{"compound": "monoclinic Mg3Zn2CdSe3Te3", "space_group": "Cm", "method": "PBEsol", "calculated E_gap [eV]": 1.3}